Computed values

Crystal, Space group, Case, Theory, Result
cubic CsYbCl₃, -, -, SevenNet-0 (machine-learned potential), min. optical phonon freq. at Γ (imag. as negative) 32.20 cm-1
open-framework Si (Si24), -, [010] axis strained uniaxially by +0.8%, GFN1-xTB (tight binding), min. optical phonon freq. at Γ (imag. as negative) 47.19 cm-1
Ir4Cu3, R3, at 5 GPa, PBEsol, min. optical phonon freq. at Γ (imag. as negative) 105.2 cm-1
InCu₃O₂, P2, -, PBEsol, min. optical phonon freq. at Γ (imag. as negative) 15.67 cm-1
Ba₂ScBiO₆, Fm-3m, -, MACE-MPA-0 (machine-learned potential), min. optical phonon freq. at Γ (imag. as negative) -61.78 cm-1
TiRuGa, P-62m, -, PET-OMat-S (machine-learned potential), min. optical phonon freq. at Γ (imag. as negative) 89.44 cm-1
B₂PAs, P-4m2, -, PBEsol, min. optical phonon freq. at Γ (imag. as negative) 245.7 cm-1
MgCN₂, R-3m, "(0001) plane strained biaxially by +2%, remaining dimensions unchanged", PBEsol, min. optical phonon freq. at Γ (imag. as negative) 243.5 cm-1; ⟨ε_∞⟩ 3.356; n_∞ (orientational average) 1.832; Δn (n_e − n_o) 0.544